Calculated properties

Crystal & Symmetry & System & Functional & Remark & Result \\
\hline
orthorhombic Ti3MoN4 & #65 & - & PET-OMat-S (machine-learned potential) & - & lowest Γ-point phonon frequency excluding acoustic modes (imaginary reported as negative) -187.6 1/cm \\
ordered MoSe0.5Te1.5 & - & freestanding sheet & WC & doubtful & EA 4.0 eV \\